Simulation summary

| Compound | System | Functional | Remark | Result |
|---|---|---|---|---|
| a-InGaZnO (In:Ga:Zn = 1:1:2) | Ga atom (bonded to 4 O; 2.76 Å from the defect) at an O vacancy (charge +2; the missing O was bonded to 2 In, 1 Ga and 1 Zn; nearest metals In at 2.3 Å, Zn at 2.5 Å, Ga at 2.8 Å, In at 2.8 Å and Ga at 3.0 Å) | r2SCAN meta-GGA | such values missed their lab check; a learned potential made the glass | quadrupole coupling C_Q of ⁷¹Ga 17.7 MHz; field-gradient asymmetry η 0.87 |
| amorphous form of Ga2O3 | Ga atom (bonded to 5 O; 3.34 Å from the defect) at interstitial H (charge +1; as a hydroxyl; nearest metals Ga at 2.3 Å, Ga at 2.4 Å, Ga at 2.7 Å, Ga at 2.7 Å and Ga at 3.0 Å) | LAK on r2SCAN geometries | such values missed their lab check; a learned potential made the glass | quadrupole coupling C_Q of ⁷¹Ga -6.1 MHz |
| amorphous Ga-Zn oxide (Ga:Zn = 5:1) | Ga atom (bonded to 4 O; 3.56 Å from the defect) at an O vacancy with one H 2.2 Å away (charge -1; as H on metal; the missing O was bonded to 2 Ga and 1 Zn; the metals nearest to the vacant site are Ga at 1.6 Å, Ga at 1.7 Å, Zn at 2.4 Å, Ga at 3.0 Å and Ga at 3.1 Å) | r2SCAN meta-GGA | such values missed their lab check; a learned potential made the glass; metals trap two of the electrons | quadrupole coupling C_Q of ⁷¹Ga -12.2 MHz; field-gradient asymmetry η 0.84 |
| a-InGaZnO (In:Ga:Zn = 2:3:1) | Ga atom (bonded to 4 O at 1.84 to 1.92 Å) (the lower in coupling of 2 such), pristine structure from quench run 7 | r2SCAN with semicore states | such values missed their lab check; a learned potential made the glass | quadrupole coupling C_Q of ⁷¹Ga -16.4 MHz |
| Ga-Zn-O in the amorphous phase (Ga:Zn at. ratio 2:1) | Ga atom (bonded to 4 O; to 5 O without the defect; 2.43 Å from the defect) at an O vacancy (charge +2; the missing O was bonded to 2 Ga and 2 Zn; nearest metals Ga at 2.1 Å, Zn at 2.2 Å, Ga at 2.4 Å, Ga at 3.5 Å and Zn at 3.5 Å) | HSE06 on r2SCAN geometries | such values missed their lab check; a learned potential made the glass; includes a lasting rearrangement of the glass | quadrupole coupling C_Q of ⁷¹Ga 27.2 MHz |
| Ga-Zn-O in the amorphous phase (Ga:Zn at. ratio 1:5) | Ga atom (bonded to 4 O; to 5 O without the defect; 2.42 Å from the defect) at an O vacancy (charge 0; the missing O was bonded to 1 Ga and 2 Zn; nearest metals Zn at 1.6 Å, Zn at 1.6 Å, Ga at 2.4 Å, Zn at 2.7 Å and Zn at 2.8 Å) | HSE06 on r2SCAN geometries | such values missed their lab check; a learned potential made the glass | quadrupole coupling C_Q of ⁷¹Ga 22.2 MHz |
| a-InGaZnO (In:Ga:Zn = 2:1:1) | Ga atom (bonded to 5 O; 2.72 Å from the defect) at an O vacancy with one H 2.1 Å away (charge -1; as H on metal; the missing O was bonded to 2 Ga and 1 Zn; the metals nearest to the vacant site are Ga at 1.6 Å, Zn at 1.9 Å, Ga at 1.9 Å, Ga at 2.7 Å and Zn at 3.4 Å) | LAK on r2SCAN geometries | such values missed their lab check; a learned potential made the glass; it may ionize in a larger cell; metals trap two of the electrons, and in HSE06 such forms are almost never as stable as charge +1 | quadrupole coupling C_Q of ⁷¹Ga 9.2 MHz |
| In-Ga-O in the amorphous phase (In:Ga at. ratio 1:5) | Ga atom (bonded to 5 O; 3.48 Å from the defect) at an O vacancy (charge 0; the missing O was bonded to 1 In and 2 Ga; nearest metals Ga at 1.6 Å, Ga at 2.1 Å, In at 2.2 Å, Ga at 3.0 Å and Ga at 3.3 Å) | HSE06 on r2SCAN geometries | such values missed their lab check; a learned potential made the glass; the sign means little, as η is near 1 | quadrupole coupling C_Q of ⁷¹Ga 11.0 MHz |